[MACE-MPA-0 (machine-learned potential)] HfRbCsF6 (space group P3m1), +2% strain applied along the [11-20] axis: ΔE vs. the undeformed cell = 0.548 meV per atom, stress along the uniaxial loading direction (positive for tension) = 0.419 GPa
[PBEsol] La2HgSnO6 (space group P4/mmm): E_form = -1.91 eV/atom
[PBE] NiCoSi4 (space group R-3m), +1.5% strain applied along the [0001] axis: calculated bandgap = 0.00 eV
[PBE] Ni2IrFe3B6 (space group Amm2): cell volume per atom = 8.4 Å3/atom
[r²SCAN] Ga2CaAs2 (space group R-3m), +2% strain applied along the [11-20] axis: ΔE vs. the undeformed cell = 2.948 meV per atom, stress along the uniaxial loading direction (positive for tension) = 2.046 GPa
[LDA] Sr3Si2As4 (space group C2/c): calculated bandgap = 0.83 eV
[PW91] NbNa3O8 (space group I-42m), (001) plane strained biaxially by -1%: orientationally averaged effective hole mass (harmonic average) = 5.896 m₀
[PBE] Rb2SeCl3I3 (space group R3m) (remark: doubtful: it includes the strain energy of another functional's geometry): E_form = -1.21 eV/atom